Calculated properties

Compound; Symmetry; Functional; Formation energy [eV/atom]
monoclinic Si₃As₂Se₃; P2₁; r2SCAN+rVV10; -0.28
AgAlTi2O6; C2/m; r²SCAN; -2.76